[vdW-DF-cx] In8I5Cl3, sheet (remark: doubtful: it includes the strain energy of another functional's geometry): energy of mixing from InI and InCl as such sheets = 26.91 meV/atom